First-principles data

HSE06 predicts that interstitial H near the interface of amorphous HfO2 on amorphous Al2O3 (4.6 Å into the amorphous Al2O3 from interface 2, bonded to 1 O at charge +1, bonded to 2 Al at charge -1) (remark: one site in one model; this method missed its lab check) has an isotropic hyperfine coupling constant A_iso of the 1H nucleus with the most spin density, charge state 0 of 985.6 MHz.
HSE06 gives aluminum on the zinc site with added hydrogen near the interface of a-Al₂O₃ on a-InGaZn₄O₇ (distance from interface 1 into the amorphous InGaZn₄O₇: 0.1 Å) (remark: one site in one model; the passivant doesn't stay bonded at the defect; this method missed its lab check) an isotropic hyperfine coupling constant A_iso of the 1H nucleus with the most spin density, charge state +1 of 1113.8 MHz.
HSE06 gives extra H atom at an interstitial site near the amorphous HfO₂/amorphous In₃GaZn₂O₈ interface (amorphous In₃GaZn₂O₈ layer, 3.0 Å away from interface 1, bonded to 1 oxygen when the charge is +1, and to 1 hafnium and 1 zinc when it is -1) (remark: one site in one model; this method missed its lab check) an isotropic hyperfine coupling constant A_iso of the 1H nucleus with the most spin density, charge state 0 of 1351.1 MHz.
HSE06 predicts that a near-interfacial H_i defect in the Al₂O₃-on-4H-SiC(0001) structure (5.2 Å into the 4H-SiC from interface 1, the Si face, (0001), of 4H-SiC against Al2O3, bonded to 1 C + 1 Si at charge +1, bonded to 4 Si at charge -1) (remark: one site in one model; this method missed its lab check) has an isotropic hyperfine coupling constant A_iso of the 1H nucleus with the most spin density, charge state 0 of 976.5 MHz.
HSE06 gives an O vacancy with added 2 H near the interface of amorphous Al2O3 on amorphous InGa3Zn2O8 (0.4 Å into the amorphous Al2O3 from interface 2) (remark: one site in one model; this method missed its lab check) an isotropic hyperfine coupling constant A_iso of the 1H nucleus with the most spin density, charge state +1 of 637.3 MHz.
HSE06 predicts that an H interstitial defect near the Al₂O₃–GaN(0001) interface (Ga-face (0001) GaN/amorphous Al₂O₃ interface 1, 3.7 Å on the a-Al₂O₃ side, bonded to 1 O in charge state +1, to 2 Al in charge state -1) (remark: one site in one model; this method missed its lab check) has an isotropic hyperfine coupling constant A_iso of the 1H nucleus with the most spin density, charge state 0 of 815.3 MHz.
HSE06 predicts that extra H atom at an interstitial site near the amorphous SiO₂/amorphous InGaZnO₄ interface (host a-SiO₂, depth from interface 1: 5.7 Å, bonded neighbors: 1 O at q = +1, 1 Si at q = -1) (remark: one site in one model; this method missed its lab check) has an isotropic hyperfine coupling constant A_iso of the 1H nucleus with the most spin density, charge state 0 of 1456.0 MHz.
HSE06 gives interstitial hydrogen close to the interface between pseudomorphic Al₀.₅Ga₀.₅N and GaN(0001) (2.4 Å into the Al0.5Ga0.5N from interface 1, the Ga face, (0001), of GaN against Al0.5Ga0.5N, bonded to 1 N at charge +1, bonded to 2 Al + 1 Ga at charge -1) (remark: one site in one model; this method missed its lab check) an isotropic hyperfine coupling constant A_iso of the 1H nucleus with the most spin density, charge state 0 of 1169.8 MHz.